We ran r2SCAN+rVV10 on orthorhombic Cs₃LiI₄ (Cmcm) and found that its Cs 5p PDOS per atom integrated over occupied states is 6.0, its mean energy of the filled cesium 5p states measured from the valence band edge is -7.02 eV, its I 5p PDOS per atom integrated over occupied states is 5.7 and its mean energy of the filled iodine 5p states measured from the valence band edge is -0.59 eV.